First-principles data

We ran transition-state theory on HSE06-D3(BJ)//r²SCAN+rVV10 on the reaction [C6H6N]* + GaMe3 → Me* + [C6H6N]GaMe2 (GaMe3 = trimethylgallium) at a full inhibitor layer of aniline (bound by aniline + OH* → C6H6N* + H2O; 4.2 per nm²), less one molecule per cell, on amorphous HfO2 surface with an OH density of 6.7 nm⁻² (1.19 nm² supercell, gas pressure 10 Pa) (remark: not checked against measurements; from a constrained structure, not a true saddle; one patch of a glass that a learned potential made; the products lie above the transition state; with estimated vibrations) and found that its log10 of the first-order rate constant for reaction of the adsorbed species, in s⁻¹, at 250 °C is -3.7.